Computed values

* GaLaPdSi (#63): GGA-PBEsol Debye temperature derived from elastic moduli 325.2 K
* AlCdZr2 (#123): SOGGA Debye temperature derived from elastic moduli 321.9 K
* ordered SrS0.25Se0.75 (#65), constrained to the Ba4SSe3 lattice: r²SCAN Debye temperature derived from elastic moduli 232.1 K
* Hg3Ta (#187), constrained to the TaAu3 lattice: r²SCAN Debye temperature derived from elastic moduli 226.2 K
* CuRh (#141): optPBE-vdW Debye temperature derived from elastic moduli 355.1 K
* In2Se4Zn (#111): HSE Debye temperature derived from elastic moduli 218.7 K
* CuNi2Sn (#59): PET-OMat-S (machine-learned potential) Debye temperature derived from elastic moduli 315.2 K
* Be3CdS3Te (#160): N12 Debye temperature derived from elastic moduli 392.0 K